Q: What does B3LYP-D4/C-PCM with no outer waters give for [Zr(HPO$_{4}$)(OH)(H$_{2}$O)$_{4}$]⁺ dissolved in water (pentagonal bipyramidal, singlet, ligand bound by 2 phosphoryl O, protonated at phosphoryl O; ligand, in any protonation state: phosphate)?
A: The maximum harmonic vibrational wavenumber is 3873 1/cm.

Q: What does transition-state theory on PBEsol with r2SCAN+rVV10's prefactor give for an isolated Mn adatom at a close-packed step edge of Au(100) (remark: the same calculation in r2SCAN+rVV10 missed its lab check on barriers)?
A: The rate constant k(25 °C) per path for hops along the step's lower edge is 790 s⁻¹, the rate constant k(100 °C) per path for hops along the step's lower edge is 71000 s⁻¹, the rate constant k(250 °C) per path for hops along the step's lower edge is 1.2e+07 s⁻¹ and the rate constant k(400 °C) per path for hops along the step's lower edge is 2.1e+08 s⁻¹.

Task: estimate the r2SCAN+rVV10 result for one He atom in amorphous La2O3 (at one cell's lowest site, centred 2.62 Å from the nearest atom of the undisturbed glass, closest contact He to O 2.68 Å) (remark: not checked against measurements; a learned potential made the glass).
Answer: dissolution energy (referenced to the free gas, negative if favorable) 0.17 eV and change in zero-point energy on dissolution 0.04 eV

Task: estimate the DFT-r2SCAN result for a Zn atom (bonded to 4 O; 1.92 Å from the defect) at an O vacancy (charge +2; the missing O was bonded to 4 Zn; nearest metals Zn at 1.9 Å, Zn at 2.1 Å, Zn at 2.4 Å, Zn at 3.0 Å and Zn at 3.3 Å) in amorphous gallium zinc oxide with an atomic Ga:Zn ratio of 1:2 (remark: such values missed their lab check; a learned potential made the glass).
Answer: QCC C_Q for Zn-67 29.6 MHz and electric field gradient asymmetry parameter 0.40

Q: What does harmonic transition-state theory on RPBE//rev-vdW-DF2 give for the reaction H2* → 2 H* on Si-terminated MnP-type RhSi(011) (axes b < a < c) precovered with 8.8 Cl per nm² (1.58 nm² cell)?
A: The log10 of the reverse rate constant in s⁻¹ at 300 °C, per site at unit coverages is 7.9 and the base-10 logarithm of the reaction probability per incident gas molecule at 300 °C, if not blocked by the layer is -4.4.

Q: What does DFT-r2SCAN give for a freestanding 2.33-nm-thick (110)-oriented thin film of OsAl (Pm$\bar{3}$m, No. 221) (11 atomic layers)?
A: The relaxed interlayer spacing d_1,2 (layers numbered from the top) is 2.118 Å, the relaxed interlayer spacing d_2,3 (layers numbered from the top) is 2.106 Å and the relaxed interlayer spacing d_3,4 (layers numbered from the top) is 2.121 Å.

Task: estimate the HSE06 on r2SCAN geometries result for an O atom (bonded to 3 Zn; to 4 Zn without the defect; 2.36 Å from the defect) at an O vacancy (charge +2; the missing O was bonded to 4 Zn; nearest metals Zn at 2.1 Å, Zn at 2.6 Å, Zn at 2.7 Å, Zn at 2.8 Å and Zn at 3.4 Å) in amorphous gallium zinc oxide with an atomic Ga:Zn ratio of 1:5 (remark: such values missed their lab check; a learned potential made the glass).
Answer: ¹⁷O C_Q 3.02 MHz

Task: estimate the r2SCAN+rVV10 result for Cr-doped wurtzite GaN with Cr on 25% of cation sites (stress-free, one quasi-random Ga36Cr12N48 cell).
Answer: ECN(Ga) 4.0, mean bond length around Ga 1.945 Å, ECN(Cr) 4.0, mean bond length around Cr 1.954 Å, ECN(N) 4.0 and mean bond length around N 1.947 Å